formula	functional	minimum atom–atom distance between film and substrate [Å]	interface dipole [eV]
CuAu$_3$(111) on a GaAsO$_4$(0001) substrate	r2SCAN+rVV10	2.00	-0.972